Calculated properties

Task: estimate the DFT-r2SCAN result for tetragonal palladium(II) sulfate in P4$_{2}$/m.
Answer: m$_{n}$* parallel to the (001) plane 12 m0 and effective mass of electrons along the crystallographic c axis 6.6 m0